{"formula": "ZnFe(101) slab", "sg": "P4/mmm, tetragonal", "case": "slab: large", "xc": "learned potential, on a structure that it relaxed and DFT didn't", "MLIP adsorption energy of COOH at the MLIP-relaxed geometry, without DFT relaxation [eV]": -0.66, "MLIP adsorption energy of HCOO at the MLIP-relaxed geometry, without DFT relaxation [eV]": -1.49, "COOH adsorption energy minus HCOO adsorption energy from a machine learning potential on its own optimised structure without DFT reoptimisation [eV]": 0.83}
{"formula": "Fe4MnSi3(100) slab", "sg": "Amm2, orthorhombic", "case": "slab: large", "xc": "learned potential, on a structure that it relaxed and DFT didn't", "MLIP adsorption energy of COOH at the MLIP-relaxed geometry, without DFT relaxation [eV]": -1.18, "MLIP adsorption energy of HCOO at the MLIP-relaxed geometry, without DFT relaxation [eV]": -2.06, "COOH adsorption energy minus HCOO adsorption energy from a machine learning potential on its own optimised structure without DFT reoptimisation [eV]": 0.872}
{"formula": "Al2CoFe4(11-20) slab", "sg": "R-3m, rhombohedral", "case": "slab: large", "xc": "learned potential, on a structure that it relaxed and DFT didn't", "MLIP adsorption energy of COOH at the MLIP-relaxed geometry, without DFT relaxation [eV]": -1.19, "MLIP adsorption energy of HCOO at the MLIP-relaxed geometry, without DFT relaxation [eV]": -1.67, "COOH adsorption energy minus HCOO adsorption energy from a machine learning potential on its own optimised structure without DFT reoptimisation [eV]": 0.478}